## Mn3FeB3C in No. 6
HISS results
average DOS within approximately ±0.2 eV of the Fermi level: 0.183 states/eV per atom
spin polarisation near the Fermi level: -7.92 %
maximum spin magnetic moment on a single atom: 3.137 Bohr magnetons

## Rb2Ag2ZrSe4 in No. 21
TASK results
median optical transition energy E_med: 6.594 eV